First-principles data

Calculations on aluminum indium tungsten oxide (Al₃In₃WO₁₂) (No. 146) with DFT-r2SCAN (remark: doubtful: it includes the strain energy of another functional's geometry) yield an In₆WO₁₂–Al₆WO₁₂ mixing energy (R-3 endmembers as reference) of 53.67 meV per atom.